We ran PBEsol with a finer k-mesh on r²SCAN+rVV10 geometries on a Pca21 HfO2(001) capacitor with LaO-terminated LaNiO3(001) electrodes under short-circuit boundary conditions (8 cation planes thick, cubic perovskite LaNiO3 strained to fit the film, abrupt single-domain model, polarization counted from cubic fluorite) (remark: the same calculation in r2SCAN+rVV10 missed its lab check; the electrode is strained by up to 6.6%; an electrode reconstructed; includes any change in the interface's bonding) and found that its electron barrier change ΔΦn upon polarization switching (away from the electrode minus toward it) is 0.27 eV.
We ran ωB97M-V//ωB97X-D3(BJ) on the gas-phase reaction PdO2⁻ → PdO + O⁻ (remark: not checked against measurements; a ground state's spin is unsure; spin-contaminated) and found that its 0 K dissociation energy is 3.81 eV.
We ran r²SCAN+rVV10 on a free-standing (101) film of 8 cation layers cut from polar orthorhombic (Pca21) HfO2 (polar axis c, with 4 H2O taken up on each face and 1 × (H⁺ taken off on the positive face and H⁺ added on the negative face) per 36 Å² cell) (remark: not checked against measurements; some molecules are loosely bound and turn easily; sensitive to the arrangement of H; the k-mesh can miss a band edge) and found that its ionization potential (IP) on the positive-polarization side is 6.55 eV, its IE of the P⁻ face is 4.95 eV, its P+ surface electron affinity is 2.22 eV, its electron affinity E_vac − EC on the side with negative bound polarization charge is 0.62 eV and its calculated band gap (counting any surface states) is 4.3 eV.
We ran HSE06//r²SCAN+rVV10 on the initially clean (100) surface of MgO after 5.7 O per nm² have each been replaced by 2 Br (1.41 nm² surface cell) (remark: a rebuilt layer, which a real surface needn't reach) and found that its energy of the highest occupied electronic state in the slab's upper half, with the vacuum level at zero is -7.71 eV and its lowest empty level of the top half of the slab, measured from vacuum is -2.61 eV.